Formula  System  Theory  Remark  Additional specific resistance due to the solute [fΩ m²]  Resistance–area product (RA) [fΩ m²]  Mean electron reflectivity [%]  Landauer G/A [×10¹⁵ S/m²]
C-doped Σ19 (116)[1-10] symmetric tilt grain boundary of bcc W  interstitial, 3.23 solute atoms per nm²  LAK + Landauer transport  the same calculation in r2SCAN missed its lab check on pure metals' clean boundaries; the functionals differ widely on the added resistance; may not be converged  -0.39  1.18  47.8  0.4037